First-principles data

DFT (r2SCAN) gives Sr$_3$ZnO$_4$ (I-42m) a mean electron mass of 0.41 electron masses. PET-OMat-S (machine-learned potential) predicts that YScB$_4$ (P6/mmm) (remark: without LO-TO splitting) has a top optical phonon of 702 cm⁻¹.